Relaxed structures from a DFT study of an ordered monolayer of the silanetriol C8H20O3Si (O-H* + R-Si(OH)3 → O-Si(OH)2R* + H2O, R = octyl) on Si(111), with one OH on each top Si atom

They can include metastable forms, forms that only their symmetry keeps from distorting, and reference structures, such as a clean host or a free molecule. Many lattices were held, and may come from another functional. Learned potentials proposed many of the starting structures, and made any amorphous part.

A slab (16 C, 44 H, 8 O and 26 Si atoms), relaxed in rev-vdW-DF2 with the first 12 atoms held:
94
Lattice="-3.8437 6.6574 0 -5.7655 -3.3287 0 0 0 42" pbc="T T F"
H -3.844 -2.219 1
H -5.766 1.11 1
H -1.922 1.11 1
H -3.844 4.439 1
Si -3.844 -2.219 2.495
Si -5.766 1.11 2.495
Si -1.922 1.11 2.495
Si -3.844 4.438 2.495
Si -3.844 0 3.28
Si 0 0 3.28
Si -5.766 3.329 3.28
Si -1.922 3.329 3.28
Si -7.685 0.008 5.639
Si -3.837 -0.006 5.625
Si -5.765 3.329 5.646
Si -3.854 6.65 5.636
Si -5.755 -1.113 6.406
Si -7.695 2.233 6.444
Si -3.833 2.208 6.417
Si -1.93 -1.11 6.458
Si -5.755 -1.105 8.755
Si -1.934 -1.107 8.833
Si -7.718 2.236 8.813
Si -3.82 2.187 8.77
Si -5.777 1.119 9.508
Si -3.867 -2.202 9.637
Si -1.87 1.13 9.6
Si -3.862 4.393 9.55
O -5.861 1.175 11.182
O -1.668 1.25 11.244
O -3.919 4.254 11.22
O -3.939 -2.105 11.333
H -5.032 0.962 11.737
H -3.248 4.793 11.769
H -3.902 -0.526 12.044
H -7.042 1.613 12.031
H -5.123 3.827 12.209
O -3.848 0.375 12.468
O -7.808 2.109 12.49
Si -2.286 0.924 12.745
Si -7.407 3.691 12.735
O -5.78 3.83 12.972
H -5.439 5.436 13.353
O -1.436 -0.248 13.495
H -3.005 3.162 13.454
H -7.037 -0.406 13.622
C -2.251 2.441 13.809
H -4.699 -1.258 14.132
C -4.424 -2.32 14.238
H -5.368 -2.885 14.302
H -4.248 1.007 15.067
C -2.436 2.185 15.316
H -4.527 2.698 15.493
H -6.943 3.151 15.52
C -7.44 4.14 15.525
H -1.755 1.379 15.645
H -6.627 4.887 15.554
C -3.873 1.831 15.706
H -2.137 3.093 15.873
H -4.072 6.133 16.223
H -5.111 -1.518 16.708
C -4.458 -2.409 16.787
H -5.969 0.567 16.899
C -9.156 3.011 17.071
C -4.001 1.421 17.173
H -8.491 2.128 17.152
H -3.427 0.487 17.335
C -5.444 1.214 17.63
H -5.975 2.185 17.611
H -7.65 4.425 17.662
H -3.526 2.187 17.815
H -5.55 4.836 17.963
H -1.101 0.64 18.233
C -0.359 -0.173 18.358
H -7.509 -0.26 18.685
C -4.915 5.204 18.792
H -5.022 -0.374 19.035
C -5.562 0.593 19.022
H -4.164 4.411 18.973
H -9.298 3.484 19.176
C -7.01 0.361 19.452
H -7.548 1.326 19.461
H -2.716 -0.522 19.84
H -5.051 1.24 19.762
H -6.999 3.615 19.769
C -5.767 5.394 20.049
C -6.391 4.093 20.553
H -6.627 -1.29 20.823
C -7.139 -0.314 20.817
H -5.139 5.836 20.845
H -5.612 3.371 20.85
H -2.428 2.841 21.086
H -7.043 4.263 21.425
H -6.687 0.306 21.609

A slab (16 C, 44 H, 8 O and 26 Si atoms), relaxed in rev-vdW-DF2 with the first 12 atoms held:
94
Lattice="-3.8437 6.6574 0 -5.7655 -3.3287 0 0 0 42" pbc="T T F"
H -3.844 -2.219 1
H -5.766 1.11 1
H -1.922 1.11 1
H -3.844 4.439 1
Si -3.844 -2.219 2.495
Si -5.766 1.11 2.495
Si -1.922 1.11 2.495
Si -3.844 4.438 2.495
Si -3.844 0 3.28
Si 0 0 3.28
Si -5.766 3.329 3.28
Si -1.922 3.329 3.28
Si -7.664 -0.023 5.634
Si -3.868 0.003 5.646
Si -9.599 3.322 5.637
Si -5.777 3.352 5.632
Si -1.928 -1.076 6.426
Si -7.673 2.195 6.414
Si -3.851 2.242 6.391
Si -5.761 -1.142 6.498
Si -3.878 2.306 8.731
Si -1.96 -1.018 8.784
Si -7.663 2.169 8.768
Si -5.756 -1.177 8.899
Si -5.707 1.082 9.533
Si -3.891 4.528 9.549
Si -2.041 1.192 9.646
Si -7.603 4.362 9.572
O -5.64 1.089 11.229
O -7.341 4.136 11.192
O -3.959 4.648 11.225
O -2.392 1.226 11.284
H -5.013 0.444 11.673
H -3.163 4.294 11.744
H -6.901 0.593 12.012
H -5.091 5.102 12.314
O -7.722 0.269 12.508
Si -2.328 2.006 12.747
Si -7.258 4.683 12.742
O -4.55 -0.772 12.893
O -5.775 5.367 13.004
H -5.408 -1.172 13.226
H -4.733 1.68 13.284
H -8.49 2.726 13.292
H -1.15 0.327 13.565
O -1.056 1.315 13.569
C -3.85 2.04 13.825
H -6.843 2.536 13.842
C -7.685 3.25 13.841
H -4.044 3.108 14.039
H -3.231 0.286 14.983
H -3.941 5.344 15.107
H -5.701 0.476 15.183
C -3.698 1.272 15.155
H -4.997 -2.276 15.319
C -8.164 3.509 15.28
H -8.219 1.419 15.848
H -3.008 1.822 15.823
C -8.908 2.286 15.826
C -5.037 1.052 15.858
H -7.304 3.755 15.932
H -5.536 2.027 16.022
H -5.293 4.302 16.875
H -6.792 -0.737 17.081
H -4.304 -0.599 17.054
H -0.63 0.009 17.168
C -4.912 0.317 17.193
C -3.78 5.803 17.201
C -4.54 4.554 17.648
H -3.841 3.695 17.68
C -6.268 -0.063 17.788
H -6.899 0.843 17.869
H -4.354 0.949 17.91
H -8.772 2.728 17.951
H -6.662 3.113 18.609
H -2.125 -1.136 18.957
H -2.261 1.49 18.974
C -5.241 4.687 18.999
H -5.527 -1.627 19.087
C -6.181 -0.737 19.157
C -5.964 3.405 19.416
H -5.228 2.583 19.491
C -1.782 2.173 19.701
H -2.437 3.063 19.761
H -4.502 4.963 19.777
H -5.691 -0.05 19.875
C -6.729 3.534 20.732
H -7.491 4.33 20.671
H -1.07 0.595 21.027
H -7.244 2.596 20.995
C -1.707 1.494 21.068
H -2.702 1.182 21.421
H -6.05 3.788 21.563
H -1.279 2.173 21.824

A slab (16 C, 44 H, 8 O and 26 Si atoms), relaxed in rev-vdW-DF2 with the first 12 atoms held:
94
Lattice="-3.8437 6.6574 0 -5.7655 -3.3287 0 0 0 42" pbc="T T F"
H -3.844 -2.219 1
H -5.766 1.11 1
H -1.922 1.11 1
H -3.844 4.439 1
Si -3.844 -2.219 2.495
Si -5.766 1.11 2.495
Si -1.922 1.11 2.495
Si -3.844 4.438 2.495
Si -3.844 0 3.28
Si 0 0 3.28
Si -5.766 3.329 3.28
Si -1.922 3.329 3.28
Si -7.682 -0.001 5.643
Si -3.851 0.005 5.631
Si -0.002 -0.001 5.632
Si -5.762 3.327 5.644
Si -5.757 -1.117 6.436
Si -1.932 -1.101 6.415
Si -7.689 2.224 6.431
Si -3.832 2.217 6.447
Si -5.734 -1.127 8.801
Si -1.937 -1.098 8.768
Si -7.688 2.225 8.793
Si -3.811 2.208 8.818
Si -5.761 1.106 9.534
Si -3.869 4.451 9.526
Si -1.87 1.096 9.616
Si -7.655 4.431 9.627
O -5.824 1.118 11.217
O -4.01 4.413 11.202
O -1.729 1.029 11.282
O -7.587 4.443 11.285
H -5 1.436 11.724
H -3.652 5.167 11.774
H -3.946 3.088 12.023
H -6.718 0.309 12.185
O -3.836 2.171 12.452
Si -2.251 1.746 12.685
O -8.657 2.621 12.923
Si -7.773 4.065 12.872
O -7.148 -0.194 12.957
H -8.158 1.856 13.288
H -5.548 -0.939 13.354
H -5.775 2.8 13.399
O -4.718 -1.392 13.64
H -5.491 4.5 13.738
H -1.242 -0.096 13.834
C -6.239 3.697 13.838
C -2.028 0.62 14.134
H -2.953 0.032 14.267
H -6.532 -1.358 15.299
C -6.532 3.416 15.326
H -7.362 2.687 15.424
C -1.603 1.271 15.465
H -4.955 1.957 15.514
H -6.886 4.337 15.824
H -2.431 1.868 15.885
H -4.485 3.593 16.005
H -4.297 6.176 15.965
C -5.311 2.856 16.056
C -1.149 0.214 16.476
H -2.016 -0.4 16.792
H -5.342 -1.941 17.376
C -5.581 2.487 17.515
H -4.006 1.013 17.632
H -6.417 1.76 17.556
C -6.212 -2.545 17.707
H -8.923 2.318 18.11
H -5.923 3.384 18.069
H -1.121 1.481 18.24
C -4.36 1.887 18.213
H -3.532 2.624 18.194
C -3.812 6.349 18.664
H -4.682 5.751 19.001
H -7.964 4.159 19.545
H -3.017 0.002 19.731
H -5.436 0.706 19.672
C -4.616 1.452 19.655
C -8.825 3.549 19.884
H -7.686 1.748 20.226
H -4.976 2.318 20.245
C -3.383 0.855 20.334
H -2.569 1.606 20.33
H -5.638 -2.42 20.452
C -8.323 2.439 20.809
H -3.421 5.168 21.157
H -6.681 3.575 21.685
H -4.437 -0.377 21.791
C -3.65 0.395 21.767
C -7.542 2.967 22.011
H -2.748 -0.032 22.233
H -3.988 1.235 22.395
H -7.156 2.148 22.638
H -8.176 3.609 22.646

A slab (8 H, 4 O and 24 Si atoms), relaxed in rev-vdW-DF2 with the first 12 atoms held:
36
Lattice="-3.8437 6.6574 0 -5.7655 -3.3287 0 0 0 42" pbc="T T F"
H -3.844 -2.219 1
H -5.766 1.11 1
H -1.922 1.11 1
H -3.844 4.439 1
Si -3.844 -2.219 2.495
Si -5.766 1.11 2.495
Si -1.922 1.11 2.495
Si -3.844 4.438 2.495
Si -3.844 0 3.28
Si 0 0 3.28
Si -5.766 3.329 3.28
Si -1.922 3.329 3.28
Si -7.687 0.002 5.636
Si -3.843 0.001 5.637
Si -0.001 0.001 5.637
Si -5.765 3.331 5.637
Si -5.764 -1.107 6.43
Si -1.921 -1.107 6.436
Si -7.685 2.222 6.43
Si -3.842 2.222 6.431
Si -5.763 -1.14 8.79
Si -7.684 2.188 8.791
Si -3.841 2.189 8.792
Si -5.763 5.518 8.8
Si -5.76 1.073 9.573
Si -1.917 1.077 9.576
Si -7.686 4.401 9.575
Si -3.837 4.402 9.575
O -5.76 0.948 11.257
O -1.913 0.968 11.26
O -7.695 4.271 11.258
O -3.828 4.279 11.259
H -3.837 -1.542 11.749
H -5.722 1.793 11.746
H -1.883 1.82 11.738
H -3.77 5.125 11.744

A slab (16 C, 46 H, 9 O and 32 Si atoms), relaxed in rev-vdW-DF2 with the first 15 atoms held:
103
Lattice="-7.6874 6.6574 0 -5.7655 -3.3287 0 0 0 42" pbc="T T F"
H -3.844 -2.219 1
H -9.609 1.11 1
H -5.766 1.11 1
H -1.922 1.11 1
H -7.688 4.439 1
Si -3.844 -2.219 2.495
Si -9.609 1.11 2.495
Si -5.766 1.11 2.495
Si -1.922 1.11 2.495
Si -7.687 4.438 2.495
Si -7.687 0 3.28
Si -3.844 0 3.28
Si 0 0 3.28
Si -9.609 3.329 3.28
Si -5.766 3.329 3.28
Si -7.695 -0.005 5.629
Si -3.848 0.002 5.636
Si -0.007 0 5.644
Si -9.615 3.329 5.639
Si -5.76 3.328 5.63
Si -5.772 -1.102 6.426
Si -1.931 -1.109 6.441
Si -11.535 2.213 6.432
Si -7.68 2.215 6.399
Si -3.845 2.217 6.44
Si -7.671 2.204 8.745
Si -5.782 -1.1 8.786
Si -1.946 -1.113 8.808
Si -11.539 2.196 8.795
Si -3.849 2.213 8.808
Si -7.711 4.404 9.542
Si -3.885 -2.237 9.553
Si -9.575 1.117 9.551
Si -5.767 1.106 9.603
Si -1.918 1.117 9.591
O -3.995 -2.284 11.239
O -9.418 1.19 11.205
O -7.784 4.325 11.229
O -5.747 1.05 11.294
O -1.848 1.18 11.253
H -6.977 4.69 11.746
H -3.255 -1.8 11.759
H -5.766 1.918 11.774
H -11.63 3.013 12.03
H -8.951 5.021 12.028
H -4.383 0.538 12.509
O -11.621 2.097 12.47
O -9.752 5.454 12.481
Si -2.115 0.443 12.7
Si -10.187 1.284 12.655
O -4.977 3.112 13.069
O -3.677 0.751 13.174
H -4.338 2.384 13.293
H -5.839 -1.816 13.427
H -8.609 2.972 13.389
H -7.373 0.76 13.596
C -9.065 2.096 13.887
C -6.66 -2.318 13.976
H -7.621 5.727 14.246
C -7.96 1.182 14.436
H -7.123 -1.536 14.602
H -9.678 2.495 14.715
C -0.308 -0.101 14.869
H -6.549 2.754 14.861
H -8.421 0.32 14.959
H -4.187 -2.411 15.069
H -5.427 0.46 15.084
C -7.009 1.902 15.393
H -1.103 -0.531 15.509
C -12.612 3.75 15.732
C -5.914 0.982 15.929
H -11.534 1.877 15.866
H -4.339 2.45 16.097
H -7.588 2.33 16.233
H -5.298 -2.117 16.411
H -3.373 0.128 16.474
C -11.895 2.673 16.547
H -6.373 0.189 16.553
C -4.837 1.697 16.741
H -10.063 3.815 16.665
H -6.843 5.506 17.234
C -3.792 0.733 17.303
H -9.494 1.461 17.337
C -10.723 3.242 17.348
H -7.894 -1.223 17.353
H -5.301 2.266 17.57
H -1.231 -0.22 17.898
H -4.291 0.012 17.981
C -2.655 1.426 18.051
C -9.886 2.189 18.074
H -11.106 3.979 18.08
H -8.12 3.429 18.182
C -1.657 0.446 18.666
H -7.378 1.079 18.746
H -10.532 1.605 18.759
H -3.078 2.074 18.841
C -8.721 2.794 18.86
H -6.587 -2.36 19.16
H -2.146 -0.194 19.42
C -7.818 1.744 19.507
H -9.12 3.475 19.634
H -6.991 2.209 20.066
H -8.385 1.112 20.211

A slab (16 C, 46 H, 9 O and 32 Si atoms), relaxed in rev-vdW-DF2 with the first 15 atoms held:
103
Lattice="-7.6874 6.6574 0 -5.7655 -3.3287 0 0 0 42" pbc="T T F"
H -3.844 -2.219 1
H -9.609 1.11 1
H -5.766 1.11 1
H -1.922 1.11 1
H -7.688 4.439 1
Si -3.844 -2.219 2.495
Si -9.609 1.11 2.495
Si -5.766 1.11 2.495
Si -1.922 1.11 2.495
Si -7.687 4.438 2.495
Si -7.687 0 3.28
Si -3.844 0 3.28
Si 0 0 3.28
Si -9.609 3.329 3.28
Si -5.766 3.329 3.28
Si -7.68 -0.009 5.635
Si -3.851 -0.01 5.647
Si -0.018 0.003 5.64
Si -9.609 3.34 5.628
Si -5.756 3.328 5.629
Si -11.534 2.228 6.388
Si -7.685 2.22 6.391
Si -3.835 2.214 6.427
Si -5.769 -1.117 6.472
Si -1.931 -1.112 6.464
Si -11.532 2.234 8.731
Si -7.67 2.228 8.736
Si -3.823 2.219 8.788
Si -9.629 5.53 8.841
Si -5.776 -1.135 8.854
Si -9.598 1.142 9.485
Si -5.758 1.118 9.533
Si -7.662 4.439 9.527
Si -11.542 4.4 9.647
Si -1.945 1.077 9.653
O -5.784 1.103 11.221
O -9.548 1.269 11.173
O -7.573 4.425 11.183
O -2.04 0.973 11.314
O -11.588 4.273 11.322
H -10.338 0.888 11.641
H -5.753 1.962 11.734
H -4.623 -1.848 11.791
H -5.742 -0.187 12.152
H -8.573 0.321 12.236
O -5.817 -1.097 12.581
H -11.915 3.047 12.633
O -5.724 3.331 12.641
Si -7.401 -1.599 12.735
Si -7.104 4.336 12.738
O -8.387 -0.305 12.983
H -8.924 2.864 12.952
O -12.352 2.451 13.297
H -5.141 3.239 13.423
H -3.215 -0.856 13.618
C -8.456 3.529 13.705
H -9.227 4.288 13.932
C -1.788 0.664 14.238
H -0.92 -0.016 14.279
C -3.094 -0.119 14.432
H -3.971 0.553 14.354
H -9.587 1.228 14.473
H -7.271 2.028 14.763
C -8.128 2.701 14.958
H -4.36 -2.486 15.147
H -1.65 1.366 15.085
C -9.336 1.848 15.353
H -10.21 2.502 15.529
C -3.118 -0.835 15.785
H -4.552 2.6 15.809
H -7.828 3.361 15.793
H -9.869 5.239 15.894
C -4.307 -1.771 15.989
H -5.251 -1.192 15.952
H -8.188 0.355 16.426
C -9.133 0.92 16.547
H -3.088 -0.08 16.596
H -7.307 5.756 16.613
C -4.53 3.267 16.696
H -5.484 3.831 16.679
H -5.605 0.744 17.172
C -11.91 4.113 17.305
H -10.936 3.587 17.35
H -0.555 0.283 17.533
H -9.026 1.512 17.476
C -13.03 3.092 17.5
H -6.595 1.981 17.949
C -5.646 1.423 18.044
H -3.522 1.859 18
C -4.482 2.411 17.959
H -8.277 3.868 18.089
H -4.22 -1.837 18.156
H -6.115 5.056 18.715
H -4.493 3.071 18.849
C -7.092 5.574 18.761
C -8.209 4.55 18.954
H -9.189 5.046 19.053
H -6.49 -0.122 19.341
C -5.665 0.608 19.335
H -4.723 0.05 19.468
H -12.805 2.912 19.642
H -8.05 3.934 19.854
H -5.788 1.261 20.214

A slab (16 C, 46 H, 9 O and 32 Si atoms), relaxed in rev-vdW-DF2 with the first 15 atoms held:
103
Lattice="-7.6874 6.6574 0 -5.7655 -3.3287 0 0 0 42" pbc="T T F"
H -3.844 -2.219 1
H -9.609 1.11 1
H -5.766 1.11 1
H -1.922 1.11 1
H -7.688 4.439 1
Si -3.844 -2.219 2.495
Si -9.609 1.11 2.495
Si -5.766 1.11 2.495
Si -1.922 1.11 2.495
Si -7.687 4.438 2.495
Si -7.687 0 3.28
Si -3.844 0 3.28
Si 0 0 3.28
Si -9.609 3.329 3.28
Si -5.766 3.329 3.28
Si -5.75 -3.314 5.623
Si -3.865 0.027 5.63
Si -9.615 3.302 5.63
Si -5.757 3.324 5.645
Si -7.694 -0.013 5.651
Si -1.927 -1.106 6.297
Si -11.547 2.21 6.45
Si -7.676 2.209 6.424
Si -5.759 -1.103 6.457
Si -3.846 2.226 6.509
Si -1.932 -1.086 8.6
Si -5.748 -1.093 8.836
Si -11.579 2.213 8.822
Si -7.67 2.215 8.779
Si -3.838 2.23 8.914
Si -7.802 4.44 9.515
Si -11.461 4.464 9.504
Si -1.881 1.055 9.555
Si -9.613 1.175 9.589
Si -5.777 1.109 9.675
O -8.232 4.455 11.142
O -1.776 0.799 11.185
O -9.574 1.418 11.238
O -11.191 4.561 11.187
O -5.867 1.006 11.36
H -10.228 4.547 11.417
H -7.471 4.379 11.784
H -5.343 1.659 11.908
H -4.73 -2.358 12.278
H -6.861 -0.074 12.519
Si -1.254 0.986 12.735
Si -10.256 1.119 12.7
O -6.119 4.755 12.699
O -5.423 -2.762 12.879
H -12.244 2.336 12.894
O -4.421 2.791 12.903
H -3.466 2.535 12.98
O -7.305 -0.746 13.103
H -3.1 -0.468 13.161
H -8.764 2.881 13.506
C -2.306 -0.087 13.833
C -9.358 2.1 14.015
H -1.724 -0.978 14.136
H -8.622 1.435 14.508
H -11.037 3.377 14.544
H -4.873 -0.362 14.607
H -3.279 1.596 14.849
C -2.979 0.557 15.064
C -10.305 2.726 15.057
H -5.627 4.179 15.264
C -4.225 -0.22 15.494
H -9.733 3.396 15.725
H -3.938 -1.238 15.821
H -7.189 6.053 15.807
H -2.258 0.626 15.897
C -11.065 1.694 15.901
H -6.938 -0.368 15.967
H -5.297 1.49 16.275
C -5.047 0.458 16.59
C -6.533 5.614 16.585
H -10.382 1.256 16.654
H -7.587 3.735 16.756
C -6.335 -0.306 16.893
H -6.081 -1.352 17.161
H -11.998 3.129 17.237
H -9.243 5.582 17.165
H -3.281 2.773 17.353
C -7.333 4.599 17.402
H -4.444 0.555 17.512
H -7.453 1.343 17.745
C -7.181 0.302 18.011
C -8.616 5.188 17.988
H -9.671 3.314 18.179
H -6.701 4.194 18.216
C -8.451 -0.504 18.283
H -3.686 -1.495 18.512
H -2.404 1.78 18.517
H -8.364 6.063 18.62
C -9.44 4.194 18.807
H -6.578 0.371 18.938
H -9.634 1.089 19.193
C -10.74 4.8 19.339
C -9.313 0.057 19.412
H -4.454 2.778 19.567
H -8.831 3.816 19.648
H -11.328 4.068 19.915
H -2.848 -0.997 19.997
H -8.756 0.079 20.363
